Calculations on the (11-20) surface of Ba2In6Sn (space group P-3m1) (13.5 Å film) with r2SCAN yield a work function φ of 3.7 eV.

Calculations on the (110) face of B2 ThSe (slab thickness = 20.4 Å) with r2SCAN yield a work function φ of 2.4 eV.

With HSE06, we obtain for a slab cut parallel to the (11-20) plane of InGa4Bi (about 7 Å thick, with germanium in place of the outermost gallium) (remark: doubtful) a work function φ of 4.1 eV.

With r²SCAN+rVV10, we obtain for the (100) surface of Rh3Sn4 (space group C2/m) (18.8 Å film) a work function φ of 4.3 eV.

Calculations on the (110) face of AgCuAu2Sn2 (space group Cmme, no. 67) (slab thickness = 5.3 Å) with HISS yield a work function φ of 4.6 eV.

Calculations on the (010) face of NbFeGe (space group Pnma, no. 62) (slab thickness = 5.7 Å) with HSE12s (remark: doubtful: the cells may be in different spin or electronic states, so their differences needn't come from the stated change) yield a work function φ of 4.5 eV.

Calculations on the (100) face of Au3AgSn2 (space group Cmcm, no. 63) (slab thickness = 12.0 Å) with r2SCAN yield a work function φ of 4.3 eV.

Calculations on the (100) face of Fe4ZnGa (space group C2/m, no. 12) (slab thickness = 10.5 Å) with HISS yield a work function φ of 3.8 eV.

Calculations on the (100) surface of ZrAsS (space group Immm) (8.9 Å film) with PBEsol yield a work function φ of 4.2 eV.

Calculations on the (100) face of TiVAs (space group P4/nmm, no. 129) (slab thickness = 5.3 Å) with MS0 yield a work function φ of 4.0 eV.

With BEEF-vdW, we obtain for the (100) face of CaAlSi (space group I41md, no. 109) (slab thickness = 8.4 Å) a work function φ of 3.9 eV.

Calculations on the (010) face of Hf3PTe3 (space group P21/m, no. 11) (slab thickness = 7.6 Å) with MVS yield a work function φ of 4.1 eV.

With HSEsol+SOC, we obtain for a slab cut parallel to the (10-11) plane of LaZn2As2 (~10 Å thick, indexed on the ordered crystal's axes) a work function φ of 3.3 eV.

With r2SCAN, we obtain for the (110) face of δ-PtBi2 (slab thickness = 8.6 Å) a work function φ of 4.3 eV.

Calculations on a slab cut parallel to the (110) plane of YScPd2 (about 7 Å thick, with platinum in place of the outermost palladium) with r2SCAN yield a work function φ of 3.4 eV.

With vdW-DF2, we obtain for a slab cut parallel to the (11-20) plane of TiZnGa (about 8 Å thick, with indium in place of the outermost gallium) a work function φ of 4.7 eV.

With optB88-vdW, we obtain for the (010) face of IrIn2BiO8 (space group Cmmm, no. 65) (slab thickness = 10.4 Å) (remark: not the ground state) a work function φ of 6.3 eV.

Calculations on the (100) face of Mg3Ge2 (space group P43212, no. 96) (slab thickness = 8.0 Å) with rMS-RPBEl yield a work function φ of 3.7 eV.

With r2SCAN, we obtain for the (001) surface of Ca4In2O (space group I41/amd) (6.8 Å film) a work function φ of 3.1 eV.

Calculations on the (110) face of TiTaMnIr (space group F-43m, no. 216) (slab thickness = 8.7 Å) with r2SCAN (remark: doubtful) yield a work function φ of 4.5 eV.

Calculations on a (10-10) film of Ti2NiAl3 (about 9 Å thick (on the ordered crystal's own axes), with Cu for the outermost Al) with HSE06 (remark: doubtful) yield a work function φ of 3.9 eV.

Calculations on the (010) face of Rh5Sn (space group C2/m, no. 12) (slab thickness = 3.9 Å) with vdW-DF-cx yield a work function φ of 5.1 eV.

Calculations on the (10-10) surface of Ti3MoAl2 (space group P-3m1) (7.7 Å film) with HSE06 yield a work function φ of 4.0 eV.

Calculations on a free-standing 2D crystal of CoTeBr (space group Pmmn, no. 59) (1-layer-thick film) with r²SCAN+rVV10 yield a work function φ of 6.0 eV.

Calculations on a slab cut parallel to the (110) plane of WIr2Al (about 10 Å thick, with copper in place of the outermost aluminum) with PBEsol yield a work function φ of 5.1 eV.

With PBEsol, we obtain for the (10-10) face of D019 Ni3In (slab thickness = 9.1 Å) a work function φ of 4.5 eV.

With r2SCAN, we obtain for a (001) film of SrMgZn (about 8 Å thick (on the ordered crystal's own axes), with Ca for the outermost Sr) (remark: doubtful) a work function φ of 2.5 eV.

With r2SCAN, we obtain for the (101) face of Pt4GaSn (space group P4/mmm, no. 123) (slab thickness = 3.4 Å) (remark: doubtful) a work function φ of 5.1 eV.

With r2SCAN, we obtain for the (311) face of Cu3Au-type PtNi3 (slab thickness = 4.3 Å) a work function φ of 4.9 eV.

Calculations on the (100) surface of CaRh2GaGe (space group I4mm) (4.2 Å film) with PBEsol yield a work function φ of 4.1 eV.

Calculations on the (11-20) surface of V2CoNi2Si4 (space group P3m1) (7.5 Å film) with r²SCAN+rVV10 yield a work function φ of 4.5 eV.

With LDA, we obtain for a (11-20) film of ZrAuGa (about 9 Å thick, with Ag for the outermost Au) a work function φ of 4.4 eV.